Within DFT (PBEsol), Co on Hf's site in monoclinic HfO2 (P21/c) (charge -2, 3 unpaired electrons) is found to have an interatomic distance r(Co–O) to the 4th closest O atom of 2.20 Å, a Co–O stretching force constant for the 4th nearest O atom of 0.1 eV/Å², an interatomic distance r(Co–O) to the 5th closest O atom of 2.24 Å, a Co–O stretching force constant for the 5th nearest O atom of 0.0 eV/Å², an interatomic distance r(Co–O) to the 6th closest O atom of 2.25 Å and a Co–O stretching force constant for the 6th nearest O atom of -0.5 eV/Å².